Calculated properties

Within r²SCAN, V5Ga2C3 in R-3m is found to have a ρph(300 K) along the best-conducting direction (r2SCAN, SOC-corrected where applicable) of 16.42 μΩ·cm. Within r²SCAN, Ti₃SiO in No. 63 is found to have a ρph(300 K) along the best-conducting direction (r2SCAN, SOC-corrected where applicable) of 21.53 μΩ·cm. Within r²SCAN, Ca₂PdGe₃ in No. 191 is found to have a ρph(300 K) along the best-conducting direction (r2SCAN, SOC-corrected where applicable) of 25.20 μΩ·cm. Within r²SCAN, MnP-type molybdenum monoarsenide in No. 62 is found to have a ρph(300 K) along the best-conducting direction (r2SCAN, SOC-corrected where applicable) of 46.22 μΩ·cm. Ti₃ON in No. 161 was studied in r²SCAN, where its ρph(300 K) along the best-conducting direction (r2SCAN, SOC-corrected where applicable) equals 65.29 μΩ·cm. L21 ScCu₂In was studied in r²SCAN, where its ρph(300 K) along the best-conducting direction (r2SCAN, SOC-corrected where applicable) equals 14.18 μΩ·cm. Zr₁₂AgAl₃ in No. 123 was studied in r²SCAN, where its ρph(300 K) along the best-conducting direction (r2SCAN, SOC-corrected where applicable) equals 88.29 μΩ·cm. Within r²SCAN, Y₃Ru₂Cu in No. 123 (spin-orbit: if heavy) is found to have a ρph(300 K) along the best-conducting direction (r2SCAN, SOC-corrected where applicable) of 10.08 μΩ·cm, a resistivity along the most resistive direction divided by that along the least resistive (r²SCAN, any spin-orbit correction included) of 1.50, a phonon-limited electrical resistivity at 77 K from the Ziman formula of 2.37 μΩ·cm, a (1/ρ)(dρ/dT) of the phonon-limited resistivity at 300 K in r2SCAN with any SOC correction of 0.352 % per K, a τ_Drude (300 K, r2SCAN, SOC-corrected where applicable) of 17.5 fs and a plasma energy ħω_p calculated with r2SCAN, including any SOC shift of 4.64 eV. B2 MgAg (spin-orbit: if heavy) was studied in r²SCAN, where its ρph(300 K) along the best-conducting direction (r2SCAN, SOC-corrected where applicable) equals 3.75 μΩ·cm, its resistivity along the most resistive direction divided by that along the least resistive (r²SCAN, any spin-orbit correction included) equals 1.00, its phonon contribution to the resistivity at 77 K from Ziman's formula with the r2SCAN functional and any spin-orbit coupling (SOC) correction equals 0.72 μΩ·cm, its (1/ρ)(dρ/dT) of the phonon-limited resistivity at 300 K in r2SCAN with any SOC correction equals 0.353 % per K, its τ_Drude(300 K) equals 17.5 fs and its Drude plasma frequency calculated with r2SCAN equals 8.62 eV. Within r²SCAN, ScZr₃N₄ in No. 65 (spin-orbit: if heavy) is found to have a ρph(300 K) along the best-conducting direction (r2SCAN, SOC-corrected where applicable) of 14.76 μΩ·cm, a resistivity along the most resistive direction divided by that along the least resistive (r²SCAN, any spin-orbit correction included) of 1.22, a phonon contribution to the resistivity at 77 K from Ziman's formula with the r2SCAN functional and any spin-orbit coupling (SOC) correction of 1.34 μΩ·cm, a (1/ρ)(dρ/dT) of the phonon-limited resistivity at 300 K in r2SCAN with any SOC correction of 0.440 % per K, a τ_Drude (300 K, r2SCAN, SOC-corrected where applicable) of 6.0 fs and a plasma energy ħω_p calculated with r2SCAN, including any SOC shift of 7.02 eV. La₃As₂Se in No. 71 was studied in r²SCAN, where its ρph(300 K) along the best-conducting direction (r2SCAN, SOC-corrected where applicable) equals 21.31 μΩ·cm. ZrNb₃ in No. 71 was studied in r²SCAN, where its ρph(300 K) along the best-conducting direction (r2SCAN, SOC-corrected where applicable) equals 37.91 μΩ·cm. Mg₇Ag₂ in No. 164 was studied in r²SCAN, where its ρph(300 K) along the best-conducting direction (r2SCAN, SOC-corrected where applicable) equals 6.63 μΩ·cm. Nb3P in Pm-3n was studied in r²SCAN, where its ρph(300 K) along the best-conducting direction (r2SCAN, SOC-corrected where applicable) equals 61.13 μΩ·cm. Sc₃CuO in No. 63 was studied in r²SCAN, where its ρph(300 K) along the best-conducting direction (r2SCAN, SOC-corrected where applicable) equals 70.54 μΩ·cm. Within r²SCAN, Ti₂Ni₃Cu₃ in No. 25 (spin-orbit: if heavy) is found to have a ρph(300 K) along the best-conducting direction (r2SCAN, SOC-corrected where applicable) of 14.65 μΩ·cm, a resistivity along the most resistive direction divided by that along the least resistive (r²SCAN, any spin-orbit correction included) of 1.90, a phonon contribution to the resistivity at 77 K from Ziman's formula with the r2SCAN functional and any spin-orbit coupling (SOC) correction of 2.42 μΩ·cm, a relative temperature coefficient of the electron-phonon resistivity, d(ln ρ)/dT, at 300 K of 0.375 % per K, a τ_Drude (300 K, r2SCAN, SOC-corrected where applicable) of 19.6 fs and a plasma energy ħω_p calculated with r2SCAN, including any SOC shift of 3.62 eV. Within r²SCAN, Zr₈C₄N in No. 166 (spin-orbit: if heavy) is found to have a ρph(300 K) along the best-conducting direction (r2SCAN, SOC-corrected where applicable) of 31.12 μΩ·cm, a resistivity along the most resistive direction divided by that along the least resistive (r²SCAN, any spin-orbit correction included) of 2.16, a phonon-limited electrical resistivity at 77 K from the Ziman formula of 3.22 μΩ·cm, a (1/ρ)(dρ/dT) of the phonon-limited resistivity at 300 K in r2SCAN with any SOC correction of 0.439 % per K, a τ_Drude (300 K, r2SCAN, SOC-corrected where applicable) of 22.1 fs and a plasma energy ħω_p calculated with r2SCAN, including any SOC shift of 2.42 eV. Within r²SCAN, CaZr₃O in No. 63 is found to have a ρph(300 K) along the best-conducting direction (r2SCAN, SOC-corrected where applicable) of 29.07 μΩ·cm. Within r²SCAN, Ti₈N₅ in No. 115 is found to have a ρph(300 K) along the best-conducting direction (r2SCAN, SOC-corrected where applicable) of 49.76 μΩ·cm. YMg3Rh in P21/m was studied in r²SCAN, where its ρph(300 K) along the best-conducting direction (r2SCAN, SOC-corrected where applicable) equals 17.10 μΩ·cm. Zr₄GaC₂ in No. 63 was studied in r²SCAN, where its ρph(300 K) along the best-conducting direction (r2SCAN, SOC-corrected where applicable) equals 24.32 μΩ·cm. Within r²SCAN, Cu8As in I4/mmm is found to have a ρph(300 K) along the best-conducting direction (r2SCAN, SOC-corrected where applicable) of 8.68 μΩ·cm. Within r²SCAN, Sc3Mg2Zr in P4/mmm is found to have a ρph(300 K) along the best-conducting direction (r2SCAN, SOC-corrected where applicable) of 35.71 μΩ·cm. Sr₂ZnAl₇ in No. 99 (spin-orbit: if heavy) was studied in r²SCAN, where its ρph(300 K) along the best-conducting direction (r2SCAN, SOC-corrected where applicable) equals 11.80 μΩ·cm, its resistivity along the most resistive direction divided by that along the least resistive (r²SCAN, any spin-orbit correction included) equals 7.50, its phonon contribution to the resistivity at 77 K from Ziman's formula with the r2SCAN functional and any spin-orbit coupling (SOC) correction equals 2.31 μΩ·cm, its (1/ρ)(dρ/dT) of the phonon-limited resistivity at 300 K in r2SCAN with any SOC correction equals 0.376 % per K, its τ_Drude (300 K, r2SCAN, SOC-corrected where applicable) equals 17.0 fs and its plasma energy ħω_p calculated with r2SCAN, including any SOC shift equals 4.16 eV. Within r²SCAN, La₃AlO in No. 221 is found to have a ρph(300 K) along the best-conducting direction (r2SCAN, SOC-corrected where applicable) of 24.58 μΩ·cm. Within r²SCAN, NaSc₂S₃ in No. 164 (spin-orbit: if heavy) is found to have a ρph(300 K) along the best-conducting direction (r2SCAN, SOC-corrected where applicable) of 39.83 μΩ·cm, a resistivity along the most resistive direction divided by that along the least resistive (r²SCAN, any spin-orbit correction included) of 13.82, a phonon contribution to the resistivity at 77 K from Ziman's formula with the r2SCAN functional and any spin-orbit coupling (SOC) correction of 7.23 μΩ·cm, a relative temperature coefficient of the electron-phonon resistivity, d(ln ρ)/dT, at 300 K of 0.376 % per K, a τ_Drude (300 K, r2SCAN, SOC-corrected where applicable) of 8.7 fs and a plasma energy ħω_p calculated with r2SCAN, including any SOC shift of 3.11 eV. ZrNb₃C₄ in No. 166 was studied in r²SCAN, where its ρph(300 K) along the best-conducting direction (r2SCAN, SOC-corrected where applicable) equals 34.57 μΩ·cm. Within r²SCAN, Mg₂ZnAl₃ in No. 166 is found to have a ρph(300 K) along the best-conducting direction (r2SCAN, SOC-corrected where applicable) of 7.86 μΩ·cm. Zr₆C₅ in No. 12 was studied in r²SCAN, where its ρph(300 K) along the best-conducting direction (r2SCAN, SOC-corrected where applicable) equals 17.58 μΩ·cm. Within r²SCAN, NaCl-type scandium monocarbide (spin-orbit: if heavy) is found to have a ρph(300 K) along the best-conducting direction (r2SCAN, SOC-corrected where applicable) of 11.18 μΩ·cm, a resistivity along the most resistive direction divided by that along the least resistive (r²SCAN, any spin-orbit correction included) of 1.00, a phonon-limited electrical resistivity at 77 K from the Ziman formula of 0.41 μΩ·cm, a (1/ρ)(dρ/dT) of the phonon-limited resistivity at 300 K in r2SCAN with any SOC correction of 0.478 % per K, a τ_Drude (300 K, r2SCAN, SOC-corrected where applicable) of 8.5 fs and a plasma energy ħω_p calculated with r2SCAN, including any SOC shift of 7.19 eV. Pd2Zn in Pnma was studied in r²SCAN, where its ρph(300 K) along the best-conducting direction (r2SCAN, SOC-corrected where applicable) equals 4.99 μΩ·cm. Li₃MgGa₂ in No. 194 was studied in r²SCAN, where its ρph(300 K) along the best-conducting direction (r2SCAN, SOC-corrected where applicable) equals 28.52 μΩ·cm.